DFT results

- NaPt3B in P6/mmm: isotropic Eliashberg theory in PBEsol superconducting transition temperature from isotropic Eliashberg theory 0.0 K
- NdMg in Pm-3m: isotropic Eliashberg theory in PBEsol superconducting transition temperature from isotropic Eliashberg theory 0.4 K
- AuRhCsAs in P4/nmm: isotropic Eliashberg theory in PBEsol superconducting transition temperature from isotropic Eliashberg theory 0.0 K
- Chevrel-phase Mo₆AgS₈: isotropic Eliashberg theory in PBEsol superconducting transition temperature from isotropic Eliashberg theory 6.6 K [experiment: superconducting temperature = 8.5 K (Chevrel)]
- rock-salt ThN: isotropic Eliashberg theory in PBEsol superconducting transition temperature from isotropic Eliashberg theory 1.1 K [experiment: superconducting temperature = 3.2 K]
- CaAuP in P63/mmc: isotropic Eliashberg theory in PBEsol superconducting transition temperature from isotropic Eliashberg theory 0.0 K
- AlBaSi in P6̄m2: isotropic Eliashberg theory in PBEsol superconducting transition temperature from isotropic Eliashberg theory 3.6 K
- CdRuLuH₆ in F4̄3m: isotropic Eliashberg theory in PBEsol superconducting transition temperature from isotropic Eliashberg theory 96.8 K
- MS2-LiB in P63/mmc: isotropic Eliashberg theory in PBEsol superconducting transition temperature from isotropic Eliashberg theory 2.2 K
- YThFe4Ge4 in P4/mmm: isotropic Eliashberg theory in PBEsol superconducting transition temperature from isotropic Eliashberg theory 0.0 K